First-principles data

## InSiS3 (space group C2/m)
PET-MAD-S 1.6+D3(BJ) (machine-learned potential) results
bulk modulus: 36 GPa

## tetragonal Au2ZrSr (space group P4/mmm, tetragonal)
DFT-PBEsol results
bulk modulus: 80 GPa